Simulation summary

compound; symmetry; case; method; distance from Zr to O (the nearest O) [Å]; stretching force constant between Zr and O (the nearest O) [eV/Å²]; distance from Zr to O (the 2nd nearest O) [Å]; stretching force constant between Zr and O (the 2nd nearest O) [eV/Å²]; distance from Zr to O (the 3rd nearest O) [Å]; stretching force constant between Zr and O (the 3rd nearest O) [eV/Å²]
alpha-Al2O3; R-3c; Zr on Al's site, neutral, 1 unpaired electron; DFT-HSE06; 1.98; 16.2; 2.06; 14.3; 2.08; 13.0